* rhombohedral Ni5CuSb2 (R-3m): DFT-r2SCAN E_form -0.06 eV per atom
* rhombohedral HfSnPtSe6 (R3), at 3 GPa: r2SCAN+rVV10 computed E_g (direct) 1.253 eV